First-principles data

gaseous Ti(SiH3)(NMe2)3, name: tris(dimethylamido)(silyl)titanium | ωB97M-V without VV10//ωB97X-D3(BJ) | molecular dipole moment: 3.64 D
gaseous Sc(C9H15O2)3 (C9H15O2 has SMILES CCCCC(C(C)=O)=C(C)[O-]), from the crystal with space group P-1, 2 formula units per primitive cell, hypothetical packing copied from the Co analogue | rev-vdW-DF2 | molecular dipole moment: 0.90 D | mean Sc–O bond distance: 2.093 angstrom
gaseous Sc(Me-amd)(HCOO)Cp, Me-amd: N,N'-dimethylacetamidinate | ωB97X-D3(BJ) | molecular dipole moment: 3.24 D
gaseous WH(PH2)(CO)5 | ωB97X-D3(BJ) (remark: a species has a lower, rearranged form) | molecular dipole moment: 1.26 D
gaseous Al(C9H15O2)3 (C9H15O2 has SMILES CCCCC(C(C)=O)=C(C)[O-]), of the crystal in space group P-1, Z = 2 (primitive cell), hypothetical packing adopted from the Co analogue | rev-vdW-DF2 | molecular dipole moment: 1.80 D | mean Al–O bond distance: 1.888 angstrom
gaseous RuHF(CO)4 | ωB97X-D3(BJ) | molecular dipole moment: 3.57 D
gaseous CH3SiH(CH3)SiHClCH3 | ωB97X-D3(BJ) | molecular dipole moment: 1.69 D
gaseous LaB6C6H36N3, the monomer of La2(C2H12B2N)6 (C2H12B2N has SMILES [BH3-][N+]([BH3-])(C)C), from the crystal with space group Pna21, 4 formula units per primitive cell, hypothetical packing copied from the Y analogue | rev-vdW-DF2 | molecular dipole moment: 0.03 D
gaseous Ir(OH)3F3 | ωB97X-D3(BJ) | molecular dipole moment: 2.13 D
gaseous Hf(N(CH3)2)3(SiCl3) | ωB97X-D3(BJ) | molecular dipole moment: 5.98 D
gaseous SeCl(NEt2), name: chloro(diethylamido)selenium | ωB97M-V without VV10//ωB97X-D3(BJ) | molecular dipole moment: 2.59 D
gaseous MoH(CH2CHCHCH2)2I | ωB97X-D3(BJ) (remark: a species has a lower, rearranged form) | molecular dipole moment: 4.38 D